DFT results

| Compound | Symmetry | Theory | Result |
|---|---|---|---|
| sodium aluminate (001) surface | P4_12_12 | r²SCAN+rVV10 | surface energy 1.76 J/m² |
| CuCo3O4 | C2/m | r²SCAN+U | volume 9.7 Å³ per atom |
| Pd2HgPb | Fm-3m | r²SCAN+rVV10 | volume 18.4 Å³ per atom |
| L12 Pt3Zr (211) surface | - | r2SCAN | surface energy 2.24 J/m² |